Cs3HfF7 [Cm] was studied in r2SCAN, where its electron m* at 6° relative to the a–b plane normal equals 0.45 m_0, its electron mass parallel to the b-axis equals 0.54 m_0 and its electron effective mass me* at 6° from a equals 0.57 m_0.
CrCoCuF6 [P-31c] was studied in r²SCAN+U, where its in-plane electron effective mass m*ab equals 9.2 m_0 and its c-axis electron effective mass equals 4.3 m_0.
Within r²SCAN+rVV10, C10H8ClN3O4 [P2_1] is found to have an electron mass parallel to the b-axis of 3.6 m_0 and an electron effective mass along [100] of 8.0 m_0.
Within r2SCAN, Ag3LiRb2F12 [R-3] is found to have an in-plane electron effective mass m*ab of 32 m_0 and a c-axis electron effective mass of 10 m_0.